Calculated properties

Q: What does r²SCAN give for Ni₂AgCu₅ intermetallic (space group C2/m, #12) (+2% [001] uniaxial strain)?
A: The volume per atom is 12.0 Å³ per atom.

Q: What does r²SCAN give for hafnium monoxide (space group P6̄2m, #189) (-2% [112̄0] uniaxial strain)?
A: The volume per atom is 12.3 Å³ per atom.

Task: estimate the GW (G0W0@HSE06) result for KIrS2 (space group R-3m).
Answer: theoretical VBM–CBM gap 2.45 eV

Task: estimate the PBEsol result for cesium calcium cadmium telluride (Cs₂CaCd₂Te₄) (space group C2/m, #12).
Answer: formation energy from the elements -0.96 eV per atom

Task: estimate the r²SCAN result for TaTi₃C₂Ge₂ (space group Pmm2, #25) (-0.8% [001] uniaxial strain).
Answer: volume per atom 14.2 Å³ per atom

Task: estimate the r²SCAN result for In₂PdAu₃Sn₃ intermetallic (space group P3m1, #156).
Answer: theoretical VBM–CBM gap 0.00 eV

Q: What does HSE06 give for GaIn5As3Sb3 (space group Pmm2) (on the lattice of GaIn5P3Sb3)?
A: The theoretical Eg (direct) is 0.460 eV.

Q: What does vdW-DF-cx give for ordered Zr₀.₂₅Hf₀.₇₅Si₀.₇₅Ge₀.₂₅ (space group Pm, #6)?
A: The density of electronic states g(E) within roughly 0.2 eV on either side of the Fermi level is 0.267 states/eV per atom.